First-principles data

tetragonal BaO2 by r²SCAN + spin-orbit coupling → r2SCAN+SOC band gap 2.68 eV
VRh2Ir in Cmcm by DFT (r2SCAN) → intensity reflection coefficient at 450 nm 72 %, intensity reflection coefficient at 550 nm 72 %, intensity reflection coefficient at 633 nm 69 %, intensity reflection coefficient at 650 nm 69 %
Ni8BAs2 in C2/m by DFT (r2SCAN) → Drude plasma energy ħΩ_p 3.68 eV, rms band velocity at the Fermi level 3.47 ×10⁵ m/s, ρλ 13.5 ×10⁻¹⁶ Ω m², minimum unscreened plasma frequency 2.91 eV, ħω_p (max) 4.64 eV, resistivity scaling figure of merit ρλ for the best axis 9.11 ×10⁻¹⁶ Ω m²
C16H16CuN2O5 in P-1 by r²SCAN+rVV10 → mean net atomic charge of N from Bader analysis -1.32 e, mean net atomic charge of H from Bader analysis 0.15 e, mean net atomic charge of Cu from Bader analysis 1.20 e, mean net atomic charge of C from Bader analysis 0.33 e, mean net atomic charge of O from Bader analysis -1.24 e
Mg2Au8Al in Immm by DFT (r2SCAN) → incompressibility 118 GPa
Cs4AgAuP2 in C2/m by r²SCAN+rVV10 → atomic volume 33.6 Å^3/atom
VSb(SeO3)4 in P21/c by DFT (r2SCAN) → elastic shear modulus 29.5 GPa, Young's modulus E 72.1 GPa, Poisson ratio (ν) 0.22, density 4.28 g/cm3, bulk modulus B 43.3 GPa, universal anisotropy index A^U 1.6 [measured: VSb(SeO3)4 (Pa-3): density = 4.365 g/cm³ (X-ray diffraction)]
CsBiSnS3 in P21/m by r²SCAN+rVV10 → nearest-neighbour bond length d(Sn–S) 2.52 angstrom, nearest-neighbour bond length d(Bi–S) 2.74 angstrom, nearest-neighbour bond length d(Cs–S) 3.50 angstrom
K2TbTmTe4 in P2/m by r²SCAN+rVV10 → nearest-neighbour bond length d(Tm–Te) 3.06 angstrom, nearest-neighbour bond length d(Tb–Te) 3.09 angstrom, nearest-neighbour bond length d(K–Te) 3.46 angstrom
Sr4Mg3Ga in P4/mmm by DFT (r2SCAN) → interband contribution to ε2 at 3 eV 5.2, interband contribution to ε2 at 5 eV 1.9
Sr2Pt2Al3 in C2/m by DFT (r2SCAN) (remark: metallic, and in good metals electrons carry most of the heat) → ratio of bulk to shear moduli (K/G) 1.84, vl 4.33 km s⁻¹, transverse sound velocity 2.43 km s⁻¹, average speed of sound 2.71 km s⁻¹, TD 287 K, minimum lattice thermal conductivity 0.65 W/(m·K)
Mg13Ag3 in P-6m2 by DFT (r2SCAN) (remark: metallic, and in good metals electrons carry most of the heat) → ratio of bulk to shear moduli (K/G) 1.62, vl 5.24 km s⁻¹, transverse sound velocity 3.05 km s⁻¹, average speed of sound 3.38 km s⁻¹, TD 368 K, minimum lattice thermal conductivity 0.84 W/(m·K)